Task: estimate the r2SCAN+SOC result for electron transport in beta-GeS2.
Answer: peak relaxation-time-normalized power factor at 300 K 7.5 ×10¹⁰ W/(m K² s), peak relaxation-time-normalized power factor at 600 K 10 ×10¹⁰ W/(m K² s) and peak relaxation-time-normalized power factor at 900 K 12 ×10¹⁰ W/(m K² s)

Task: estimate the HSE06+SOC result for p-type transport in Li3 N1 in P6/mmm, #191.
Answer: peak relaxation-time-normalized power factor at 300 K 14 ×10¹⁰ W/(m K² s), peak relaxation-time-normalized power factor at 600 K 41 ×10¹⁰ W/(m K² s) and peak relaxation-time-normalized power factor at 900 K 70 ×10¹⁰ W/(m K² s)

Q: What does r2SCAN+SOC give for p-type transport in Bi2 Se5 Sn2 in P-3m1, #164 (remark: The undoped crystal's own electrons and holes change the coefficient by 10 μV/K or more up to 10¹⁹ per cm³ at 300 K, up to 10²⁰ at 600 K and up to 10²⁰ at 900 K, and the second set's often at heavier doping and lower temperature too. Those values hang on the gap, and on giving electrons and holes the same relaxation time. r2SCAN usually makes a gap too narrow. HSE06 gives these bands a gap of 0.14 eV)?
A: The peak relaxation-time-normalized power factor at 300 K is 32 ×10¹⁰ W/(m K² s), the peak relaxation-time-normalized power factor at 600 K is 57 ×10¹⁰ W/(m K² s) and the peak relaxation-time-normalized power factor at 900 K is 59 ×10¹⁰ W/(m K² s).

Q: What does HSE06+SOC give for electrons in K2SrCr2O8 in R-3m?
A: The peak relaxation-time-normalized power factor at 300 K is 14 ×10¹⁰ W/(m K² s), the peak relaxation-time-normalized power factor at 600 K is 17 ×10¹⁰ W/(m K² s) and the peak relaxation-time-normalized power factor at 900 K is 16 ×10¹⁰ W/(m K² s).